First-principles data

* ScHf2TaC4 in P2/m, neutral Sc-on-Ta antisite, 32-atom cell, from the pure elements: DFT (r2SCAN) formation energy 1.29 eV
* HfTa3C2As2 in P3m1, neutral C vacancy (next to 3 Hf and 3 Ta), 32-atom cell, from the pure elements: DFT (r2SCAN) formation energy 2.94 eV
* KIrS2 in R-3m, neutral Ir vacancy, 28-atom cell, from the pure elements: DFT (PBEsol) formation energy 2.82 eV
* MgZn3Si2O8 in C2, #5, neutral Li interstitial defect, 28-atom supercell, referenced to the pure elements: SCAN+rVV10 (remark: doubtful: it includes the strain energy of another functional's geometry) formation energy 1.19 eV
* Sr2Au4ZnGe3 in P-4m2, #115, neutral Ge interstitial, 30-atom supercell, referenced to the pure elements: DFT-LDA (remark: doubtful: it includes the strain energy of another functional's geometry) formation energy 1.46 eV
* marcasite FeS2 in Pnnm, #58, neutral missing Fe atom, supercell of 24 atoms, under iron-rich conditions: PET-OMat-S (machine-learned potential) formation energy 2.37 eV
* K3Ta2PbO9 in P-3m1, #164, neutral Ta interstitial, 30-atom supercell, referenced to the pure elements: DFT (r2SCAN) (remark: doubtful) formation energy -4.94 eV
* La4Ir3Cu in Pmm2, #25, neutral Cu-on-Ir antisite defect (site 2 of 3), 32-atom supercell, referenced to the pure elements: PET-OMAD-S (machine-learned potential) (remark: doubtful: it relaxed to a cell whose proportions differ from the given one's by over 8%) formation energy 0.20 eV
* K2NaTlI4 in P2/m, #10, neutral missing I atom (next to 3 K, 2 Na and 1 Tl), 32-atom supercell, referenced to the pure elements: optB88-vdW (remark: doubtful: it includes the strain energy of another functional's geometry) formation energy 4.53 eV
* AgAt in F-43m, #216, neutral missing Ag atom, supercell of 32 atoms, under astatine-rich conditions: rev-vdW-DF2 (remark: doubtful: it includes the strain energy of another functional's geometry) formation energy -0.37 eV
* SrTiPt2Al in I-4m2, #119, neutral Al-on-Ti antisite defect, 25-atom supercell, referenced to the pure elements: hybrid DFT (HSE06) (remark: doubtful: it includes the strain energy of another functional's geometry) formation energy -0.76 eV
* GaAl5As4Sb2 in P2, #3, neutral Ga-on-As antisite defect (site 1 of 3), 24-atom supercell, referenced to the pure elements: r2SCAN+D4 (remark: doubtful) formation energy 2.52 eV